Simulation summary

Within r²SCAN, Sr2AgAuO4 in C2/m is found to have a calculated VBM–CBM gap of 1.6 eV. AgPd2Sn4 in R-3m was studied in r²SCAN, where its calculated VBM–CBM gap equals 0.0 eV.